Simulation summary

* Ga4B3As7 (space group R3m): MS1 directional harmonic mean hole mass ⟨1/mh*⟩⁻¹ 0.175 m_0
* argyrodite-type Li6PSe5Cl: r2SCAN (remark: doubtful) directional harmonic mean hole mass ⟨1/mh*⟩⁻¹ 2.082 m_0
* GeSe2 (space group I-42d), at 4 GPa: PBEsol directional harmonic mean hole mass ⟨1/mh*⟩⁻¹ 0.256 m_0
* ZrMo2O8 (space group C2/m), +1.6% uniaxial strain along [001], other dimensions held: TASK directional harmonic mean hole mass ⟨1/mh*⟩⁻¹ 2.506 m_0
* InB2N3 (space group P63/m): LDA directional harmonic mean hole mass ⟨1/mh*⟩⁻¹ 1.589 m_0
* MgTiCl6 (space group P3): r2SCAN directional harmonic mean hole mass ⟨1/mh*⟩⁻¹ 1.853 m_0, total energy with respect to the R-3-ordered phase 23.16 meV/atom
* SrO2 (space group I4/mmm), pressure: 6 GPa: LDA directional harmonic mean hole mass ⟨1/mh*⟩⁻¹ 2.217 m_0
* hexagonal diamond Si (space group P63/mmc), +1.5% shear strain between [0001] and [1-100]: mBJ directional harmonic mean hole mass ⟨1/mh*⟩⁻¹ 0.306 m_0 [experiment: unstrained Si (Fd-3m): hole mass = 0.49 m_e (300 K)]